Simulation summary

- Y2TeS in R3m, (11-20) slab, thickness t = 4.0 Å: GGA-PBEsol N(E) within ~0.2 eV of E_F 0.904 states/eV per atom
- In6GaAs7 in Cm, Se_As (site 3 of 7), 1-in-21 replacement: MACE-MPA-0 (machine-learned potential) substitution energy -0.3 eV